According to r2SCAN, interstitial vanadium diffusion in zinc-blende indium phosphide (q=+3, unpaired electrons: 2) (remark: The program warned of excitonic_instability at the lowest form or on the highest hop, so an electronic state may not be the lowest) has a barrier to long-range migration in three dimensions of 1.23 eV.

According to RPA+ on r²SCAN's orbitals, Cl_i migration in tetragonal zirconia (q=-1) (remark: The r2SCAN search in the smaller supercell gave a path whose top lies 0.7 eV above this path's highest saddle in that same cell; With this defect the whole of the smaller supercell can distort from the tetragonal structure, and fall in r2SCAN by 1.8 eV; The lowest form's or the saddle's largest moves, in the smaller cell and then in HSE06, add up to over 0.8 Å, so HSE06's value is less sure; this method missed its lab check) has a diffusion barrier in the (0 0 1) plane of 1.00 eV.

At the r2SCAN level, F_i migration in 4H-silicon carbide (q=+1) (remark: this method missed its lab check) shows a diffusion barrier in the (0 0 1) plane of 1.65 eV.

According to HSE06, Ti_i migration in rock-salt magnesium oxide (q=+2, unpaired electrons: 2) (remark: In r2SCAN a form with the displaced host atom further from the guest, or the host further rearranged, lies up to 0.2 eV below the lowest compact form; this method missed its lab check) has an E_mig for diffusion in three dimensions of 0.89 eV.

According to r2SCAN, Sn_i migration in zinc-blende aluminum arsenide (q=+2) has a barrier to long-range migration in three dimensions of 0.97 eV.

At the HSE06 level, Fe_i migration in zinc-blende gallium arsenide (q=+1, unpaired electrons: 3) (remark: The search reached its limit of time before it had tried every likely hop, so a lower path is likelier than usual) shows an E_mig for diffusion in three dimensions of 0.47 eV.

According to RPA+ on r²SCAN's orbitals, Au_i migration in monoclinic hafnium oxide (q=+3) (remark: this method missed its lab check) has an E_mig for diffusion in three dimensions of 4.02 eV.

According to r2SCAN, W_i migration in bixbyite indium oxide (q=+6) (remark: r2SCAN's barrier changed by -1.14 eV from the smaller supercell to the larger, so it may not be converged in the cell's size; In r2SCAN a form with the displaced host atom further from the guest, or the host further rearranged, lies up to 1.2 eV below the lowest compact form; this method missed its lab check) has an E_mig for diffusion in three dimensions of 1.99 eV.

At the HSE06 level, H_i migration in fluorite-type calcium fluoride (q=+1) shows a barrier to long-range migration in three dimensions of 0.52 eV.

According to HSE06, Si_i migration in bulk 2H-tungsten diselenide (q=0) has a migration energy in the (0 0 1) plane of 1.62 eV.

According to CCSD(T) embedded in RPA+, Pt_i migration in wurtzite zinc oxide (q=0) (remark: this method missed its lab check) has a diffusion barrier in the (0 0 1) plane of 1.38 eV.

At the r²SCAN on a learned potential's paths level, La migration by the vacancy mechanism in La3IrO7 in Cmcm (charge: 3, path: the easiest) shows an activation barrier for hopping of 1.34 eV.